Calculated properties

r2SCAN + SOC gives C4H10Sb [P-1] a hole-band spin splitting of 0.00 meV, a spin-splitting coefficient αVB of 0.00 eV Å, a spin splitting ΔCB of 0.00 meV and a k-linear conduction-band spin-splitting coefficient of 0.00 eV Å.

r2SCAN gives Sc6RhSn2 [P-62m] a reflectance dip wavelength of 430 nm and a dip reflectance of 40 %.

r2SCAN+rVV10 gives Ca2Sn2AsP [P4mm] a cell volume per atom of 26.0 Å^3/atom.

r2SCAN predicts that Y2Ru2Sn [Immm] has a N_4d(EF) of Y in states/(eV·Y atom) of 0.50, a N_4d(EF) of Ru in states/(eV·Ru atom) of 0.78, a N_5s(EF) of Sn in states/(eV·Sn atom) of 0.024 and a N_5p(EF) of Sn in states/(eV·Sn atom) of 0.44.

r2SCAN predicts that PdAg2Zn5 [I4/mmm] has an elastic stiffness constant C11 of 156 GPa, an elastic stiffness constant C12 of 84.4 GPa, an elastic stiffness constant C13 of 114 GPa, an elastic stiffness constant C33 of 123 GPa, an elastic stiffness constant C44 of 66.9 GPa and an elastic stiffness constant C66 of 43.0 GPa.

r2SCAN predicts that Ba2NdBiO6 [C2/m] has an avg. Bader charge (Ba) of 1.59 e, an avg. Bader charge (Nd) of 2.18 e, an avg. Bader charge (Bi) of 2.59 e and an avg. Bader charge (O) of -1.32 e.

r2SCAN gives Sr3PdPt6B2 [R-3m] a hyperbolic bandwidth of 0.00 eV and a ⟨ε2^inter⟩ (800–2500 nm) of 40.

r2SCAN predicts that Na2SnH2F8 [C2/m] has a Vzz(H) of 3.12 ×10²¹ V/m², a (Vxx − Vyy)/Vzz at the H site of 0.00, a H quadrupolar coupling magnitude of 0.216 MHz and a highest H NQR frequency of 0.162 MHz.